Calculated properties

## HfTi₂SiC₄ in P3m1, trigonal, -0.8% biaxial strain in the (0001) plane
PBEsol results
calculated minimum vertical band gap: 0.806 eV

## SrPbP in P4/nmm, tetragonal
optB88-vdW results
volume per atom: 30.6 Å³ per atom

## Sc₂Se₂Te in Immm, orthorhombic
LDA results
elastic Debye temperature θD: 287.5 K

## Ti₃AuAl₂ in P4/mmm, tetragonal, on the lattice of Ti3CuAl2
r²SCAN+SOC results
electronic DOS in a window of about ±0.2 eV centered on the Fermi energy: 0.849 states/eV per atom

## W₄MoAl in P4/mmm, tetragonal
PET-MAD-S 1.6 (machine-learned potential) results
bulk modulus: 220 GPa

## La₂Ni₈PtSi in Immm, orthorhombic
r2SCAN results
E_form: -0.46 eV/atom

## Fe₃O₄ in Fd-3m, cubic, at 5 GPa
SOGGA11 results
calculated bandgap: 0.00 eV

## Ag₂ZnF₄ in I-4, tetragonal
HISS+SOC results
conduction-band effective mass: 0.62 mₑ